Simulation summary

According to transition-state theory on rev-vdW-DF2//r²SCAN+rVV10, H2O adsorbed on a full inhibitor layer of 1-hexyne (bound by BuCCH → C6H9* + ½ H2; 5.4 per nm²) on clean tungsten (110) surface (simulation cell cross-section 1.48 nm²) (remark: r2SCAN+rVV10 missed its lab check on layers' densities and losses) has an Arrhenius E_des for intact molecular desorption at 250 °C of 0.23 eV, a 150 °C rate constant for desorption as the intact molecule, as log10(k/s⁻¹) of 12.1, a 250 °C rate constant for desorption as the intact molecule, as log10(k/s⁻¹) of 12.7 and a 350 °C rate constant for desorption as the intact molecule, as log10(k/s⁻¹) of 13.0.